Calculated properties

We ran hybrid DFT (HSE06) on PdGeTe (Pmn21, #31) and found that its calculated band gap is 0.0 eV.

We ran DD-PBE0 on Al3Ir3TiHf2Mg3 (Imm2, #44) (+1.5% biaxial strain parallel to (001)) and found that its calculated band gap is 1.2 eV.

We ran r²SCAN+D3(BJ) on Al4Te3SeAt4 (P1, #1) (at 1 GPa) and found that its calculated band gap is 1.5 eV.

When Al4In2N3P3 (Cm, #8) is calculated with hybrid DFT (HSE06), the calculated band gap is 1.0 eV.

When SnIn2GeTe6 (P31m, #157) is calculated with rVV10, the calculated band gap is 0.0 eV.

When Ga6InP5As2 (R3m, #160) (uniaxial [11-20] strain of -2.25%, laterally clamped) is calculated with hybrid DFT (HSE06), the calculated band gap is 1.2 eV.

When Cd3Zn2SSe4 (Imm2, #44) is calculated with r²SCANh, the calculated band gap is 1.9 eV.

When Ga2Pt3Mn (P-3m1, #164) is calculated with HSE12 (remark: not the ground state), the calculated band gap is 0.0 eV.